Calculated properties

Formula  Space group  Theory  Result
Ba2ScNpS6  P21/c  r²SCAN+rVV10  net magnetic moment μ 0.00 μB/atom
Pd2Te  Pnma  r2SCAN  mean Bader atomic volume of palladium 17.6 Å3; mean Bader atomic volume of tellurium 21.9 Å3